Computed values

MgSi2B12 [Pbcm] | r²SCAN | net magnetic moment μ 0.00 μ_B/atom
C7N2S2F5 [C2/c] | r²SCAN+rVV10 | bulk modulus K 15 GPa
BaIn2SiS6 [P31] | HSE06+D3 | net magnetic moment μ 0.00 μ_B/atom
Hg2Mn3O8 [C2/m] | r²SCAN+U | mean atomic volume 11.7 Å³ per atom